TiN(100) (bare) versus OH-terminated a-Al2O3 at 7.2 per nm², initial uptake of tricarbonyl(cycloheptatriene)molybdenum with no inhibitor, precursor pressure at the surface 10 Pa
functional: transition-state theory on r2SCAN+rVV10 (no better than guessing on published processes)
remark: this method missed its lab check on sticking probabilities; first steps on ideal surfaces, not a film's selectivity; one patch of a glass that a learned potential made; the slab has a lower form; this approach missed its lab check on selectivity; uptake on TiN(100) may be too high
log10(rate on TiN(100) / rate on Al2O3) at 150 °C: 9.6
log10(rate on TiN(100) / rate on Al2O3) at 250 °C: 8.9
log10(rate on TiN(100) / rate on Al2O3) at 350 °C: 8.4